Calculated properties

crystal & space group & theory & Fröhlich polaron binding energy Ep (hole) [meV] & electron polaron binding energy (Fröhlich model) [meV] \\
\hline
2H-molybdenum disulfide & P63/mmc, hexagonal & DFT-r2SCAN & 0.5 & 0.4 \\
Cu2ZnSiS4 (copper zinc silicon sulfide) & Pc, monoclinic & DFT-r2SCAN & 33 & 13 \\
Ga4SiO8 & C2/m, monoclinic & DFT-r2SCAN & 508 & 115 \\
InGe2TaO8 & I-4m2, tetragonal & DFT-r2SCAN & 316 & 99 \\
BeGeAsP & I212121, orthorhombic & DFT-r2SCAN & 5 & 5 \\
3R delafossite YCuO2 & - & DFT-r2SCAN & 216 & 90 \\
B-niobium pentoxide & C2/c, monoclinic & DFT-r2SCAN & 333 & 203 \\
BaErCuSe3 & Cmcm, orthorhombic & DFT-r2SCAN & 34 & 33 \\